Calculated properties

r2SCAN predicts that trigonal O8 S1 Sr9 (P-3m1, no. 164) has a calculated density of 4.82 g/cc, a formation energy with respect to competing phases of 46 meV atom⁻¹ and an E_coh per atom of 5.20 eV per atom.

r2SCAN gives tetragonal Cu26 Na3 (P4/mmm, no. 123) a calculated density of 6.98 g/cc, a formation energy with respect to competing phases of 44 meV atom⁻¹, an E_coh per atom of 3.56 eV per atom and a total DOS at the Fermi energy of 0.28 per eV per atom.

r2SCAN+U predicts that Sr3Ca3Mn5TiO18 (I-4) has a calculated density of 5.09 g/cc and a formation energy with respect to competing phases of 38 meV atom⁻¹.

r2SCAN gives hexagonal Ba9 O2 Pd6 (P-62m, no. 189) a calculated density of 5.95 g/cc, a formation energy with respect to competing phases of 129 meV atom⁻¹, an E_coh per atom of 3.81 eV per atom and a total DOS at the Fermi energy of 0.23 per eV per atom.

r2SCAN+rVV10 gives triclinic H4 Li2 O6 Te1 (P1, no. 1) a calculated density of 3.75 g/cc, a formation energy with respect to competing phases of 19 meV atom⁻¹ and an E_coh per atom of 3.89 eV per atom.

r2SCAN gives cubic Al1 Cu1 Sc2 (Fm-3m, no. 225) a calculated density of 4.06 g/cc, a formation energy with respect to competing phases of 41 meV atom⁻¹, an E_coh per atom of 4.23 eV per atom and a total DOS at the Fermi energy of 0.62 per eV per atom.

r2SCAN gives Ti2AuN MAX phase a calculated density of 9.55 g/cc, a formation energy with respect to competing phases of 38 meV atom⁻¹, an E_coh per atom of 5.62 eV per atom and a total DOS at the Fermi energy of 0.37 per eV per atom.

r2SCAN+D4 gives rhombohedral Au1 Bi4 Te2 (R3m, no. 160) a calculated density of 9.86 g/cc and a total DOS at the Fermi energy of 0.479 per eV per atom.

r2SCAN+U predicts that rhombohedral Li1 Mg7 O24 Ti8 (R3, no. 146) has a calculated density of 3.81 g/cc, a formation energy with respect to competing phases of 38 meV atom⁻¹ and a total DOS at the Fermi energy of 0.36 per eV per atom.

When NaBiO3 (R-3) is measured, the density is 6.5 g/cm³ (given as relative density). r2SCAN+rVV10 predicts that orthorhombic NaBiO3 (sodium metabismuthate) (Fddd, no. 70) (no spin) has a calculated density of 6.37 g/cc and an E_coh per atom of 3.70 eV per atom.

r2SCAN gives Cu3Sc2GaO6 (P6322) a calculated density of 5.10 g/cc, a formation energy with respect to competing phases of 36 meV atom⁻¹ and an E_coh per atom of 5.51 eV per atom.

r2SCAN predicts that LiMgSbO4 (P4122) has a calculated density of 4.61 g/cc, a formation energy with respect to competing phases of 21 meV atom⁻¹ and an E_coh per atom of 4.63 eV per atom.